Computed values

| Crystal | Symmetry | Case | Method | Remark | Result |
|---|---|---|---|---|---|
| Cl on O's site in a stack of amorphous SiO₂ between W(110) electrodes with 1.8 more O per nm² | - | d = 2.2 Å from the electrode's outermost plane, interface 1, 1 Si + 2 W coordination, 8.8×10¹³ cm^-2 | GGA-PBEsol | one site in one model; the defect moves or rebonds away from this site; not checked against measurements | E_f at the electrode's EF (Cl₂ and O₂ molecule references) 1.28 eV |
| 3C-SiC | F-43m, #216 | hafnium on the silicon site, charge-neutral | PBEsol (partly with r²SCAN force constants) + T-matrix and Boltzmann transport | the same calculation in r2SCAN missed its lab check; rough, as it's largely extrapolated to long waves; from a small supercell, whose images affect the defect strongly | lattice thermal conductivity κL (300 K, 1e21 defects/cm³) 43.7 W/m-K |
| amorphous multicomponent oxide with In, Ga and Zn cations in a mole ratio of 1:2:1 | - | In atom (bonded to 5 O; 3.75 Å from the defect) at an O vacancy (charge +2; the missing O was bonded to 1 In and 2 Ga; nearest metals In at 1.8 Å, Ga at 1.9 Å, Ga at 2.2 Å, Ga at 3.5 Å and Zn at 3.7 Å) | r²SCAN | such values missed their lab check, which had only other elements; a learned potential made the glass; includes a lasting rearrangement of the glass | ¹¹⁵In NMR quadrupolar coupling parameter C_Q -179 MHz; asymmetry ηQ of the quadrupole coupling tensor 0.59 |
| gas-phase protolysis Al(CH3CH(CH3)O)(CH3)2 + HCl → Al(CH3CH(CH3)O)(CH3)Cl + CH4 | - | - | CCSD(T)//ωB97X-D3(BJ) | the same calculation in ωB97M-V missed its lab check on activation energies | ΔH‡(298 K) relative to separated reactants on the singlet surface 12.8 kJ/mol |
| SiHF₂(ads) → SiHF(ads) + F(ads) on the Mo(111) surface | - | - | RPBE//rev-vdW-DF2 | - | energy barrier for the surface reaction from the adsorbed initial state 0.32 eV |
| diamond cubic Si | Fd-3m | I on Si's site, charge +1, no free-carrier scattering, 1e20 defects/cm³ | r²SCAN + T-matrix and Boltzmann transport | this method missed its lab check on dopants that give free carriers; rough, as its electronic state depends on the k-points | lattice thermal conductivity κL at 300 K for a boundary mean free path of 20 nm 12.6 W/m-K; lattice thermal conductivity κL at 300 K for a boundary mean free path of 100 nm 22.2 W/m-K; lattice thermal conductivity κL at 300 K for a boundary mean free path of 1000 nm 30.7 W/m-K |
| gallium zinc oxide (amorphous, 1 Ga per 2 Zn) | - | Zn atom (bonded to 4 O at 1.91 to 2.04 Å), melt-quench model no. 1, without defects | HSE06 on r²SCAN geometries | such values missed their lab check; a learned potential made the glass | ⁶⁷Zn quadrupolar coupling constant C_Q 18.1 MHz |
| gas-phase dissociation c-C4F8O⁺ → C4F7O (SMILES F[C]1OC(F)(F)C(F)(F)C1(F)F) + F⁺ | - | parent molecule: octafluorotetrahydrofuran | ωB97M-V//ωB97X-D3(BJ) | not checked against measurements | ΔE of dissociation at 0 K 10.86 eV |
| rhombohedral Sb2Te3 | R-3m | I on Te's site, on the 6c site with 3 Sb neighbours at a mean 3.00 Å | HSE06 + a hydrogenic model with r²SCAN's band mass | an unsure finite-size correction; spin-orbit coupling matters here, and is left out; this method missed its lab check | charge-state transition level (+1/0) referenced to the VBM 0.43 eV; donor ionization energy (+1/0) 0.00 eV |
| orthorhombic IrSi | Pnma, #62 | carbon interstitial defect, C at its preferred site, with 3 Ir and 2 Si in its coordination shell | r²SCAN | - | Bader charge on C -1.03 e; carbon atomic volume V from Bader partitioning 9.2 Å³ |
| cubic AlNi | Pm-3m, #221 | gallium on the nickel site | PBEsol + defect scattering theory | not checked against measurements | residual resistivity increase per at.% of defects, dilute limit 2.45 μΩ cm per at.% |
| gas-phase dissociation FeCp(SiH3)(CO)2 → FeCp(CO)2 + SiH3 | - | - | PBE0-D3(BJ)//ωB97X-D3(BJ) | not checked against measurements; the double hybrid and the other functionals disagree | energy required to break the bond at T = 0 K 2.40 eV |
| a free-standing (-111) film of 6 cation layers cut from monoclinic (P21/c) HfO2 | - | bare, doped with 2 Dy for Hf and 1 O vacancy per 44 Å² cell, dopants in the middle layers | one-shot HSE06 on r²SCAN+rVV10 orbitals and geometries | not checked against measurements | solution energy (taking up bixbyite Dy2O3 and giving off monoclinic HfO2) 0.770 eV per Dy |
| amorphous multicomponent oxide with In, Ga and Zn cations in a mole ratio of 2:1:2 | - | Zn atom (bonded to 4 O; 2.27 Å from the defect) at interstitial H (charge -1; as H on metal; nearest metals Zn at 1.5 Å, Zn at 1.9 Å, Zn at 2.3 Å, In at 2.7 Å and Zn at 3.3 Å) | r²SCAN | such values missed their lab check; a learned potential made the glass; usually not the lowest form at this charge; includes a lasting rearrangement of the glass | ⁶⁷Zn quadrupolar coupling constant C_Q 24.7 MHz; asymmetry ηQ of the quadrupole coupling tensor 0.48 |
| (La, Al) co-substituted perovskite SrTiO₃ (1 La on Sr sites and 1 Al on Ti sites per 4 formula units) | - | (001) epilayer, +3% biaxial strain, most stable atomic arrangement identified, sp. gr. P1 | HSE06 on r²SCAN+rVV10 geometries | not checked against measurements; for one orientation of the dopants | theoretical band gap Eg 3.76 eV |
| (benzene)(1,3-cyclohexadiene)ruthenium adsorbed on α-cristobalite SiO2(101) with 4.9 single silanols per nm² | - | undissociated, 0.61 molecules/nm² | r²SCAN+rVV10 | - | net Bader charge of the adsorbate 0.07 e; vacuum level shift upon adsorption -0.48 eV |
| CaF2 | Fm-3m | As on Ca's site | r²SCAN with HSE06 band edges | a charge may not be stable; the host's gap may be too narrow | charge-state transition level (-1/-2) referenced to the VBM 7.20 eV; charge-state transition level (-1/-2) under the CBM 2.24 eV |
| ligand-exchange intermediate for TiI₄(g) + Al(CH₃)₃(g) → Ti(CH₃)I₃(g) + Al(CH₃)₂I(g) | - | singlet spin state, old bonds retained alongside the new | ωB97X-D3(BJ) | - | entropy relative to the separated reactants at 298 K and 1 bar -186.6 J/(mol K); d(Ti–Al) of the additional bond between the reactants 2.67 angstrom; MBO of the extra Ti–Al bond between the two reactants 0.25; d(Ti–C) of the additional bond between the reactants 2.49 angstrom; MBO of the extra Ti–C bond between the two reactants 0.45; overall charge on the first reactant's atoms by Hirshfeld (stockholder) partitioning -0.07 e |
| an isolated pair of neutral H and Zn atoms | - | lowest electronic state found, positive if the Zn end is positive | scalar-relativistic r²SCAN | - | μ(R = 0.25 Å) -0.41 D; μ(R = 0.3 Å) -0.43 D; μ(R = 0.35 Å) -0.46 D; μ(R = 0.4 Å) -0.49 D; μ(R = 0.45 Å) -0.53 D; μ(R = 0.5 Å) -0.58 D |
| aqueous cleavage of the Ga-O bond of Ga(OH)2(H2O)-OIn(OH)2(H2O) (a cluster model of an oxide of In, Ga, Zn or Sn, such as IGZO or ITO) by F⁻ | - | explicit solvation by 3 further H2O, 1 mol dm⁻³ etchant, mechanism in which the metal first coordinates the new ligand | ωB97M-V/SMD//B3LYP-D4 | this method missed its lab check; includes the metal's uptake of water; the metal may hold too few waters; forms with a further bridge, which can be much lower, were left out | ΔG(separated reactants → reactant complex) at 25 °C -22.1 kJ/mol; Gibbs energy of activation Δ‡G for TS1 measured from the isolated reactants (formation of the Ga-F bond, 25 °C) 3.9 kJ/mol; intermediate free energy referenced to the free reactants (bond not yet broken, entering group other than water bonded to the metal, 25 °C) -24.0 kJ/mol; free energy of the second transition state (Ga–O bond breaking) relative to the isolated reactants at 25 °C -3.9 kJ/mol; Gibbs free energy of the product complex relative to the separated reactants at 25 °C -11.2 kJ/mol |
| 2H-WSe2 | P63/mmc | interstitial Ar, in the growth that favours it most, with chemical potentials relative to the elements of 0 eV for Ar | r²SCAN+rVV10 with HSE06 band edges | a lower state may be missing; not converged with the cell's size; not checked against measurements | formation energy at the VBM for charge state 0 3.60 eV; defect formation energy with EF halfway between the VBM and CBM 3.60 eV |
| amorphous HfO₂ with a surface OH density of 6.7 nm⁻² | - | band of the O-H stretch of hydrogen-bonded OH bonded to Hf (one mode per cell), in-plane cell area of 1.2 nm² | r²SCAN+rVV10 | such values missed their lab check in r2SCAN+rVV10; one small patch, and a learned potential made the glass; rough for a hydrogen-bonded group | Morse-corrected vibrational frequency 3440 cm^-1 |
| amorphous multicomponent oxide with In, Ga and Zn cations in a mole ratio of 3:1:1 | - | In atom (bonded to 5 O and 1 H; to 6 O without the defect; 2.15 Å from the defect) at an O vacancy holding one H (charge -1; as H on metal; the missing O was bonded to 2 In and 1 Ga; nearest metals Ga at 1.9 Å, In at 2.2 Å, In at 2.5 Å, In at 3.5 Å and In at 3.7 Å) | r²SCAN | such values missed their lab check, which had only other elements; a learned potential made the glass; it may ionize in a larger cell; metals trap two of the electrons, and in HSE06 such forms are almost never as stable as charge +1 | ¹¹⁵In NMR quadrupolar coupling parameter C_Q 253 MHz; asymmetry ηQ of the quadrupole coupling tensor 0.60 |
| a free-standing (001) film of 6 cation layers cut from brookite (Pbca) TiO2 | - | indexed on a 9.2 × 5.4 × 5.1 Å cell, with 1 × (O replaced by 2 F) on each face per 50 Å² cell | one-shot HSE06 on r²SCAN+rVV10 orbitals and geometries | not checked against measurements; one-shot gaps come out too wide in this compound; the k-mesh can miss a band edge | mean of the top- and bottom-surface EAs 4.21 eV; theoretical band gap Eg (counting any surface states) 4.24 eV |
| CN* → C* + N* on the Al-terminated (110) surface of Al₃Ta | - | - | RPBE//rev-vdW-DF2 | not checked against measurements | ΔrE for separately adsorbed species 0.51 eV |
| bulk ZnO (P63mc) in which antimony occupies 6.25% of the zinc positions (impurity density 2.6×10²¹ cm⁻³) | - | periodic array of neutral dopants, at the undoped r2SCAN lattice, site symmetry 1, no spin-orbit coupling | r²SCAN | the same calculation in HSE06 missed its lab check; another form is close in energy, and other methods may prefer it | Burstein–Moss shift of the undoped host at the same electron concentration in the rigid-band approximation 1.998 eV; electron optical mass (pristine host, rigid-band model, same carrier concentration) 0.584 m0; unscreened plasmon energy of the undoped host at matched electron density in the rigid-band approximation (RBA) 2.50 eV |
| chlorine substituting for oxygen in amorphous Ga₂O₃ | - | on the site of a host O formerly bound to Ga (1.86 Å), Ga (1.94 Å), Ga (2.05 Å) and Ga (2.08 Å) | r²SCAN | a learned potential made the glass; not checked against measurements; one site in one model; the ion has left its site, so it's more like an interstitial near a neutral vacancy; includes a lasting rearrangement of the glass; a lower form of another sort isn't counted | charge-state transition level (+1/-1) under the CBM -0.19 eV |
| NiSi | Pnma | free-standing 1.84 nm thick (010) film, 11 atomic layers, with 3.5 O atoms/nm² adsorbed in an ordered layer on the top face, 300 K, current along [001] | r²SCAN | not checked against measurements | ballistic conductance per unit width 7.98 G₀/nm; G_ballistic/A 0.337 ×10¹⁵ S/m²; per-area ballistic conductance ratio (G/A)/(G/A)_bulk 0.670; fraction of bulk conductivity at the same constant scattering time 0.376; ballistic conductance ratio G/G_clean (same crystallographic direction) 0.766 |
| gaseous PtCl3 | - | name: platinum trichloride | ωB97M-V//ωB97X-D3(BJ) | - | proportion of Cl 3p character in the vertically ionised molecular orbital 56 %; proportion of Pt 5d character in the vertically ionised molecular orbital 44 %; rms radius of the orbital vacated by ionization without geometry relaxation 1.9 angstrom |
| process Mo(NH)Br₂(a) → Mo(HBr)NBr(a) on a β-Mo₂N(001) slab terminated by Mo/N | - | - | harmonic transition-state theory on optB88-vdW//rev-vdW-DF2 | the same calculation in rev-vdW-DF2 missed its lab check on barriers | base-10 logarithm of the forward reaction rate constant in s⁻¹ at 200 °C -10.1; base-10 logarithm of the forward reaction rate constant in s⁻¹ at 300 °C -5.8; base-10 logarithm of the forward reaction rate constant in s⁻¹ at 400 °C -2.8; log10 of the reverse rate constant in s⁻¹ at 300 °C 7.8 |
| substitutional N on the O site in amorphous In-Zn-O (In:Zn = 1:5) | - | O site originally coordinated by three Zn at 2.02, 2.04 and 2.05 Å and one In at 2.30 Å | HISS | a learned potential made the glass; not checked against measurements, and a related check on crystals missed; one site in one model | reaction energy ΔE for V_O (charge 0) + ½N₂ → filled site (charge -1) with EF at the conduction band minimum (negative if favourable) -0.52 eV; reaction energy ΔE for V_O (charge +2) + ½N₂ → filled site (charge -1) with EF at the conduction band minimum (negative if favourable) -0.85 eV |
| amorphous Si4O5N2 | - | reaction Si-O + HF → Si-F + H-O of one molecule with one Si-O bond, at one 1.65 Å bond picked for a low product, with the attacked Si bonded to 2 O and 2 N, and the leaving O to 2 Si at an angle of 91° to the bond | r²SCAN+rVV10 | a learned potential made the glass | theoretical supercell bandgap at the Γ point prior to insertion of the molecule 4.25 eV; theoretical Eg (supercell, Γ, pre-reaction complex) 4.38 eV |